| Formula | System | Theory | Remark | Removal energy of the most easily removed site found, with surface species providing any ligands [eV] |
|---|---|---|---|---|
| GaN(0001), with three F for every four top Ga atoms, after replacing 1.9 N per nm² by 3 F each | removal of one surface atom as GaF3(g), in-plane supercell area: 1.05 nm2 | rev-vdW-DF2//r2SCAN+rVV10 | not checked against measurements; an upper bound; the polar slab has an unscreened field | 4.09 |
| initially bare Si(111), with adatoms and rest atoms (2×2), after adsorbing 2.6 Br per nm² | removal of one surface atom as SiBr(g), 1.53 nm² cell | r2SCAN+rVV10 | not checked against measurements; an upper bound | 4.41 |
| rearranged form of hydroxylated tetragonal SrTiO3(001), SrO-ended, with OH that bridge two Sr and lattice OH, after replacing 1.7 OH per nm² by Cl | removal of one surface atom as SrCl2(g), 1.21 nm² cell | rev-vdW-DF2//r2SCAN+rVV10 | not checked against measurements; an upper bound | 4.43 |
| initially bare Rh(100), after adsorbing 0.9 F per nm² | removal of one surface atom as Rh(g), 1.15 nm² cell | RPBE//r2SCAN+rVV10 | not checked against measurements; an upper bound | 5.38 |